Task: estimate the r²SCAN+rVV10 with HSE06 band edges result for a film of TiSi(001) on InGaN$_2$(010) [wurtzite (10-10)] (remark: this method failed a lab check: a barrier's change between two metals on one substrate).
Answer: electron barrier -0.33 eV and hole barrier 1.92 eV

Q: What does r²SCAN with HSE06 band edges give for a NbGa$_3$ contact to BP(001) (remark: this method failed its lab check)?
A: The electron barrier is 0.96 eV and the hole barrier is 0.99 eV.

Q: What does r²SCAN+rVV10 with HSE06 band edges give for a film of PtSn(10$\bar{1}$1) on LaBr$_3$(10$\bar{1}$0) (remark: this method failed a lab check: a barrier's change between two metals on one substrate)?
A: The electron barrier is 1.48 eV and the hole barrier is 2.92 eV.

Task: estimate the r²SCAN+rVV10 with HSE06 band edges result for the fluorite-structured CdF$_2$(111)–Ni(111) interface.
Answer: electron barrier 0.49 eV

Task: estimate the r²SCAN with hybrid band edges result for amorphous ScSmO$_3$ on top of GaN (remark: a learned potential made the glass; this method failed a lab check: barrier for electrons; 4f levels left out).
Answer: electron barrier 1.494 eV

Q: What does r²SCAN with HSE06 band edges give for a Pt$_3$Si contact to Ge(111)?
A: The electron barrier is 0.72 eV and the hole barrier is -0.07 eV.

Task: estimate the r²SCAN+rVV10 with HSE06 band edges result for W(111)/1L h-BN.
Answer: electron barrier 2.083 eV and hole barrier 3.538 eV

Task: estimate the r²SCAN+rVV10 with HSE06 band edges result for a film of Sr$_3$SnO(110) on Ge$_2$ON$_2$(110) (remark: this method failed a lab check: a barrier's change between two metals on one substrate).
Answer: electron barrier 1.38 eV and hole barrier 3.08 eV